Calculated properties

At the r²SCAN+rVV10 level, rhombohedral Ca₂SnI₆ in R3̄, rhombohedral shows a net spin moment of 0.0 Bohr magnetons per atom. At the PBE level, rhombohedral BeAsH in R3m, rhombohedral shows a net spin moment of 0.0 Bohr magnetons per atom. According to r²SCAN+rVV10, trigonal Ta₂Si₂C₃P₂ in P3̄m1, trigonal has a net spin moment of 0.0 Bohr magnetons per atom. At the r²SCAN+rVV10 level, tetragonal Ti₄Ag₇Ga₅ in P4/mmm, tetragonal shows a net spin moment of 0.0 Bohr magnetons per atom. At the HSE06 level, monoclinic Hg₂As₃Br in C2/c, monoclinic shows a net spin moment of 0.0 Bohr magnetons per atom. At the r²SCAN+rVV10 level, cubic KBaP in F4̄3m, cubic shows a net spin moment of 0.0 Bohr magnetons per atom. At the r2SCAN level, Li2TiGe2B2O10 in C2 shows a net spin moment of 0.0 Bohr magnetons per atom. At the rev-vdW-DF2 level, orthorhombic IBr₂Cl in Pmma, orthorhombic shows a net spin moment of 0.0 Bohr magnetons per atom. According to r2SCAN, orthorhombic Sc₂B in Pnma, orthorhombic has a net spin moment of 0.0 Bohr magnetons per atom. At the r2SCAN level, orthorhombic KBBr₄ in Pnna, orthorhombic shows a net spin moment of 0.0 Bohr magnetons per atom. At the r²SCAN+rVV10 level, hexagonal ThAuSi in P6̄m2, hexagonal shows a net spin moment of 0.0 Bohr magnetons per atom. According to HSE06, rhombohedral LiScS₂ in R3̄m, rhombohedral has a net spin moment of 0.0 Bohr magnetons per atom.